{"formula": "CoNiZn2", "sg": "I4/mmm", "xc": "optB88-vdW", "calculated bandgap [eV]": 0.00}
{"formula": "RuPb2", "sg": "I4/mcm", "xc": "DFT-PBEsol", "single-crystal elastic constant C33 [GPa]": 156.7, "single-crystal elastic constant C44 [GPa]": 43.80, "highest zone-center phonon frequency of the computed cell [cm⁻¹]": 180.6, "ν (Hill average)": 0.309, "longitudinal sound speed in the polycrystalline material [km/s]": 3.556, "vt (polycrystal) [km/s]": 1.869}
{"formula": "Na2GaF5", "sg": "P4/mmm", "xc": "DFT-HSE06", "V/N [Å³/atom]": 14.8}
{"formula": "PbN3Cl", "sg": "P21/m", "case": "+2.4% uniaxial strain along [001]", "xc": "DFT-r2SCAN", "lattice parameter a [Å]": 5.406, "cell length b [Å]": 4.192, "length of lattice vector c [Å]": 7.780, "theoretical density [g/cm³]": 5.457, "avg. NN distance rNN [Å]": 1.845, "shortest Cl–X distance (X in the first shell) [Å]": 2.968}
{"formula": "MgAs2", "sg": "I4122", "case": "at 4 GPa", "xc": "AM05", "calculated bandgap [eV]": 1.02}
{"formula": "Pb2HfTiO6", "sg": "Imm2", "case": "at 12 GPa", "xc": "DFT-PBEsol", "lattice parameter a [Å]": 5.260, "cell length b [Å]": 5.213, "length of lattice vector c [Å]": 9.371, "theoretical density [g/cm³]": 9.522, "avg. NN distance rNN [Å]": 2.009, "shortest O–X distance (X in the first shell) [Å]": 1.837}
{"formula": "ordered BaGa0.5Al3.5", "sg": "P-4m2", "xc": "DFT-HSE06", "remark": "without LO-TO splitting", "ω_max(Γ) [cm⁻¹]": 349}
{"formula": "ordered Ba0.75Sr0.25O", "sg": "Pm-3m", "xc": "DFT-r2SCAN", "formation enthalpy [eV per atom]": -2.78}